Formula & Case & Functional & Remark & Result \\
\hline
α-quartz SiO2(0001) with a geminal silanol density of 9.7 nm⁻² & etch step (*O)2SiF2 + PF5(g) → (*O)SiF3 + *OPF4 (PF5 breaking the Si-O back bond), simulation cell of 1.44 nm² & r2SCAN+rVV10 & this method missed its lab check on barriers & energy barrier from the adsorbed reactants to the transition state 2.86 eV; transition-state energy relative to the separated reactants 2.40 eV; reverse barrier 0.51 eV; overall E_a (max. rise from any state to a later state) 2.86 eV \\
clean Si(001)-(2×1) & reaction SbH3(g) → SbH2* + H* (dissociative adsorption; SbH2 goes to the Si atom and H to the Ge atom) at the two atoms of one dimer (bare Si and bare Ge), A = 2.36 nm² per surface cell & RPBE//r2SCAN+rVV10 & r2SCAN+rVV10 missed its lab check on barriers; a lower path may exist & activation barrier from the adsorbed state 0.60 eV; transition-state energy relative to the separated reactants 0.19 eV; reverse barrier 1.66 eV \\
otherwise H-terminated Si(001)-(2×1) & reaction SiHCl3(g) → SiHCl2* + Cl* (dissociative adsorption) at the two atoms of one dimer (bare Si and bare Si), A = 2.36 nm² per surface cell & HSE06-D3(BJ)//r2SCAN+rVV10 with a ωB97M-V cluster correction & r2SCAN+rVV10 missed its lab check on barriers & activation barrier from the adsorbed state 0.20 eV; transition-state energy relative to the separated reactants -0.29 eV; reverse barrier 2.25 eV; energetic span of the reaction path (largest rise from any state to a later one) 0.20 eV \\
TiN (100), bare & reaction Mo(MeCp)(CO)2(NO) → Mo(MeCp)(CO)2* + NO* (Mo(MeCp)(CO)2(NO) = dicarbonyl(methylcyclopentadienyl)(nitrosyl)molybdenum), A = 1.16 nm² per cell & r2SCAN+rVV10 & this method missed its lab check on barriers; a structure isn't fully relaxed & E_a from the adsorbed state 1.67 eV; transition-state energy relative to the separated reactants -1.28 eV \\
amorphous Si3N4 with 4.3 NH2 and 4.3 NH per nm², carrying the product of N-H* + Ru(EtCp)(dmpd) → N-Ru(EtCp)* + Hdmpd & reaction Ru(EtCp)* + H2 → RuH(EtCp)* + H* (with that H on an atom that held the fragment), A = 1.16 nm² per cell & rev-vdW-DF2//r2SCAN+rVV10 & not checked against measurements; a higher saddle may lie on the way; an unconfirmed saddle; includes a rearrangement of the surface; its edge-sharing tetrahedra may be unusually reactive; one patch of a glass that a learned potential made; the precursor's own reaction is doubtful; the reference surface relaxed to a lower form; the slab has a lower form & E_a from the adsorbed state 0.97 eV \\
Ru(0001)-(2×2)-O (0.25 ML, hcp sites) & reaction Ru(tmm)(CO)3 → Ru(tmm)(CO)2* + CO* (Ru(tmm)(CO)3 = tricarbonyl(trimethylenemethane)ruthenium), A = 1.01 nm² per cell & RPBE//r2SCAN+rVV10 & r2SCAN+rVV10 missed its lab check on barriers & E_a from the adsorbed state 0.38 eV; transition-state energy relative to the separated reactants 0.26 eV \\
fluorinated (-111) facet of m-ZrO2 carrying 18.0 F per square nanometre & ligand transfer F* + Si(CH3)4 → CH3* + SiF(CH3)3, which hands CH3 to a top Zr atom (originally bonded to 5 F and 3 O), surface area of 1.33 nm² per cell & r2SCAN+rVV10 & this method missed its lab check on barriers; a higher saddle may lie on the way; a lower path may exist; other bonds change too; the starting site has a lower form; the surface is metastable, as it has a lower form & intrinsic activation energy (relative to the adsorbed reactant) 1.59 eV; transition-state energy relative to the separated reactants 1.19 eV; reverse activation energy from the adsorbed products 1.00 eV \\
OH-terminated amorphous HfO2 (6.7 OH nm⁻²) & reaction O-H* + RuCp2 → O-Ru(C5H5)* + CpH (RuCp2 = bis(cyclopentadienyl)ruthenium), A = 1.19 nm² per cell & ωB97M-V//r2SCAN+rVV10 & r2SCAN+rVV10 missed its lab check on barriers; one patch of a glass that a learned potential made & E_a from the adsorbed state 2.46 eV; transition-state energy relative to the separated reactants 1.30 eV \\